Computed values

LDA on r²SCAN+rVV10 geometries predicts that an unsupported 8-cation-layer HfO2 (100) slab cleaved from the tetragonal P42/nmc phase (Miller indices referred to a 3.6 × 3.6 × 5.2 Å cell, NH substituted for O, 3 per 37 Å² surface cell on each side) (remark: not checked against measurements; it may have no barrier to the lower form; rough, as the bare film leaves this phase; only metastable) has a formation energy per NH replacing one O of the pristine slab, using NH3 and producing H2O (negative if favorable) of 1.055 eV. HSE06 on r²SCAN+rVV10 geometries predicts that a free-standing (001) slab of polar orthorhombic (Pca21) ZrO2 with 6 cation layers (polar direction c, per 27 Å² cell the positive surface gains 2 F⁻ and the negative has 2 O exchanged for 2 F, face signs follow the as-cut polarization) (remark: not checked against measurements; the film left that phase as it relaxed, and what it became depends on the search; rough, as the bare film leaves this phase) has an energy of reaction of HF with the clean slab to give surface charges and H2O, per charge pair (negative if downhill) of -2.934 eV.